First-principles data

L12 TiPt3 in Pm-3m, (111) surface, 9.0 Å film / DFT-PBEsol / average DOS within approximately ±0.2 eV of the Fermi level 0.495 states/eV per atom
trigonal LiCu₃In₂ in P3̄m1, no. 164 / optB88-vdW / average DOS within approximately ±0.4 eV of the Fermi level 0.367 states/eV per atom
graphite (C) in P63/mmc, neutral F interstitial, 36-atom cell, from the pure elements / DFT (LDA) (remark: doubtful: it includes the strain energy of another functional's geometry) / formation energy 0.10 eV
orthorhombic ordered W₀.₂₅Mo₀.₇₅O₃ in Amm2, no. 38, nanosheet, 1 monolayer / r2SCAN+rVV10 / calculated energy band gap 0.35 eV
RhAl, (110) surface slab, with a thickness of about 8 Å / DFT-PBE / cell length a 3.010 Å / b 4.256 Å / average distance from each atom to its closest neighbor 2.556 Å / vertical height h between the lowest and highest atoms 6.450 Å
tetragonal Cu₄Zn (110) in I4/m, no. 87, thickness t = 8.2 Å / RPBE (remark: doubtful: it includes the strain energy of another functional's geometry) / surface formation energy 1.33 J/m2
cubic PdAsSe (110) in P2₁3, no. 198, thickness t = 8.6 Å / r2SCAN+rVV10 (remark: doubtful: it includes the strain energy of another functional's geometry) / surface formation energy 0.98 J/m2
monoclinic BaTiO₃ in Pm, no. 6, La-for-Ba substitution, 1 out of 6 / MACE-MPA-0 (machine-learned potential) / substitution energy -1.58 eV
zinc-blende CdS / DFT-PBE / calculated maximum gap around the Fermi energy 1.109 eV / calculated HOMO-LUMO energy gap ΔE_HL 1.109 eV; vs experiment: band gap = 2.4 eV (sphalerite)
trigonal K₂O (0001) in P3̄, no. 147, thickness t = 9.1 Å / DFT-PBE / VBM depth below vacuum 1.67 eV
tetragonal Cu₂TlTe₂ (101) in I4/mmm, no. 139, thickness t = 7.8 Å / DFT-PBE / average DOS within approximately ±0.2 eV of the Fermi level 0.417 states/eV per atom
GdN, (001) surface slab, ~10 Å thick, outermost Gd replaced by Y / DFT-PBE / net magnetization 1.75 μB/atom
BaFe2S3 in Cmcm, (110) surface, 13.2 Å film / DFT (LDA) (remark: doubtful) / vacuum work function 3.31 eV
tetragonal KZn₂Ga₂ (100) in P4/nmm, no. 129, thickness t = 4.4 Å / SevenNet-l3i5 (machine-learned potential) / surface formation energy 0.33 J/m2
trigonal InAl₂N₃ (112̄0) in P3m1, no. 156, thickness t = 8.1 Å / DFT (LDA) (remark: doubtful: it includes the strain energy of another functional's geometry) / surface formation energy 1.94 J/m2
cubic Ta₆AuSb in Pm3̄, no. 200 / AM05 (remark: doubtful: the cell and its end members may not have kept one structure) / ΔE_mix vs. Pm3̄n Ta₃Sb and Pm3̄n Ta₃Au 42.84 meV/atom
monoclinic ZrTi₂SnTe₈ in P2/m, no. 10 / DFT (LDA) (remark: doubtful: it includes the strain energy of another functional's geometry) / E_f -0.56 eV per atom
orthorhombic Mg₃AsSb in Pmm2, no. 25, Ge-for-Sb substitution, x_Ge = 25% / DFT (r2SCAN) / cell length a 4.243 Å / b 4.614 Å / lattice parameter c 6.541 Å / mean distance between the dopant and its 6 nearest neighbours 2.701 Å / relative change in volume per atom -2.742 %
orthorhombic ordered Si₀.₇₅Ge₀.₂₅ (010) in Imm2, no. 44, 12.9 Å layer with hydrogen surface passivation / DFT-PBE / calculated energy band gap 0.59 eV
columbite TiO₂ (100), thickness t = 9.1 Å / DFT (LDA) / conduction band minimum below the vacuum level 5.65 eV; vs experiment: TiO2 (rutile, P42/mnm): electron affinity = 4 eV (single crystal, vacuum-reduced n-type, derived using Au work function 4.9 eV, Au Schottky barrier height)
monoclinic HfVSe₄ in C2/m, no. 12 / rSCAN / average DOS within approximately ±0.2 eV of the Fermi level 0.335 states/eV per atom / DOS spin polarization near E_F 62.77 % / maximum local spin moment 1.401 μ_B
monoclinic ordered Ge₀.₅Si₀.₅O₂ in P2₁/c, no. 14 / LAK (remark: doubtful: it includes the strain energy of another functional's geometry) / E_f -2.33 eV per atom
trigonal ordered Mg₀.₂₅Zn₀.₇₅O (112̄0) in P3m1, no. 156, thickness t = 4.9 Å / MACE-MPA-0 (machine-learned potential) / surface formation energy 1.07 J/m2
orthorhombic BAl₂P₂As (100) in Imm2, no. 44, thickness t = 9.2 Å / PBE0@PBE / calculated energy band gap 2.34 eV
tetragonal NbCo₂Al in P4/mmm, no. 123 / DFT-PBEsol / average DOS within approximately ±0.2 eV of the Fermi level 0.736 states/eV per atom / average Fermi velocity 3.840 10⁵ m/s
monoclinic ordered W₀.₅Mo₀.₅Si₂ in C2/m, no. 12, neutral Si monovacancy (next to 2 Mo, 5 Si and 3 W), pure-element reservoirs, 36-atom supercell / PET-OMAD-S (machine-learned potential) / formation energy 2.24 eV
rhombohedral PdCuSi₂Ge₂ in R3m, no. 160, Sb-for-Si substitution (10-fold site), 1 out of 8 / DFT (LDA) / average DOS within approximately ±0.4 eV of the Fermi level 0.378 states/eV per atom
rhombohedral ordered Ba₀.₅Sr₀.₅F₂ in R3̄m, no. 166, neutral F monovacancy (4-fold site), pure-element reservoirs, 24-atom supercell / DFT-PBE / formation energy 6.45 eV
monoclinic BiSbTe₃ in P2/m, no. 10 / PBE+D3(BJ) / cell length a 7.502 Å / b 4.320 Å / lattice parameter c 10.46 Å / density 7.190 g/cm³ / average distance from each atom to its closest neighbor 3.048 Å / lattice parameter β (conventional cell) 103.4 °
tetragonal HfSiSe (100) in P4/nmm, no. 129, thickness t = 7.2 Å / DFT (r2SCAN) / conduction band minimum below the vacuum level 4.60 eV
trigonal SnSi₅ in P3̄m1, no. 164 / DFT (r2SCAN) / average DOS within approximately ±0.4 eV of the Fermi level 0.065 states/eV per atom
tetragonal Sr₂TiMnO₆ in P4/mmm, no. 123 / DFT (LDA) (remark: not the ground state) / maximum local spin moment 2.490 μ_B